Computed values

Ba4CaLa3Te8 [R-3m, #166] was studied in r2SCAN+rVV10, where its DOS(EF) equals 0.42 per eV per atom.
Within r2SCAN, LiEu2Pd4Si3 [P-4m2, #115] is found to have an intraband plasma frequency of 3.22 eV, an rms electron group velocity at EF of 3.15 ×10⁵ m/s, an electrical resistivity times electron MFP of 16.1 ×10⁻¹⁶ Ω m², a minimum plasma frequency of 2.47 eV, a maximum plasma frequency of 3.54 eV and a figure of merit ρλ along the optimal transport axis of 13.4 ×10⁻¹⁶ Ω m².
La3Ag3Au2 [P-62m] was studied in r2SCAN, where its Au 5d electron count per atom (filled states) equals 9.5 and its occupied Au 5d band centre relative to EF equals -5.20 eV.
SrPdIn2Ge [I4mm, #107] was studied in r2SCAN, where its L* equals 82, its CIELAB red-green coordinate a* equals -4, its b* (CIELAB color) equals 0.00 and its CIELAB chroma C* equals 4.
PbMn2SnO8 [Cmmm, #65] was studied in r2SCAN+U shifted to the HSE06 gap, where its RI at 589 nm (along a) equals 2.65, its n (E ∥ b, λ = 589 nm) equals 2.63 and its refractive index nc at 589 nm equals 2.93.
Within r2SCAN, Fr3AuSn4 [Pmmn, #59] is found to have a ⟨q_Bader⟩(Fr) of 0.73 e, a ⟨q_Bader⟩(Au) of -0.85 e and a ⟨q_Bader⟩(Sn) of -0.33 e.
Within r2SCAN+rVV10, Li2Y2USe6 [C2/m, #12] is found to have an E_form of -1.81 eV per atom.
C6H5Ag2ClO5S [P21/c] was studied in r2SCAN+rVV10, where its m*e (∥ layers) equals 5.8 m_0, its electron effective mass mn* (density of states) equals 6.0 m_0, its effective density of states at the conduction band edge at 300 K equals 3.6e+20 cm^-3, its energy separation to the next conduction band equals 0.00 eV, its valence-band hole effective mass equals 3.0 m_0 and its hole effective mass parallel to the layers equals 2.0 m_0.